Calculated properties

PbZrBr6 (C2/m) | r²SCAN+rVV10 | formation energy per atom -1.35 eV atom⁻¹
Ni$_{3}$VS$_{4}$ (P-43m, #215) | r2SCAN meta-GGA | magnetic moment 0.37 μ_B/atom